Calculated properties

Compound	Space group	Method	Calculated band gap [eV]
In₂AsPO₈	C2	DFT-PBE	2.28